DFT results

NbRb<sub>3</sub>Se<sub>4</sub> (space group I-43m, #217) / DFT-PBEsol / mass density: 3.961 g/cm³ / mean nearest-neighbour distance: 2.766 Å / cell length a: 8.231 Å / ⟨d<sub>NN</sub>⟩ (Rb site, 4-fold coordination): 3.361 Å
In<sub>4</sub>ZnP<sub>4</sub>Se (space group R3m, #160) / DFT-HSE06 / mass density: 4.776 g/cm³ / mean nearest-neighbour distance: 2.501 Å / cell length a: 4.156 Å / c: 50.75 Å / ⟨d<sub>NN</sub>⟩ (Zn site, 4-fold coordination): 2.499 Å
W<sub>2</sub>Nb<sub>2</sub>C<sub>3</sub> (space group R3m, #160) / DFT-r2SCAN / mass density: 11.86 g/cm³ / mean nearest-neighbour distance: 2.166 Å / cell length a: 3.078 Å / c: 30.18 Å / W-site bond distance averaged over the first neighbor shell: 2.166 Å
L12 Ru<sub>3</sub>Nb / DFT-r2SCAN / mass density: 11.34 g/cm³ / mean nearest-neighbour distance: 2.738 Å / cell length a: 3.871 Å / ⟨d<sub>NN</sub>⟩ (Ru site, 12-fold coordination): 2.738 Å